Simulation summary

1. diamond-cubic Ge, Bi–vacancy pair (E center), minimum-energy configuration at every charge state: DFT-HSE06 (remark: it may have changed its form) formation energy at -1% strain under [110] uniaxial stress relative to the unstrained crystal, charge state 0, energetically most favourable orientation -116 meV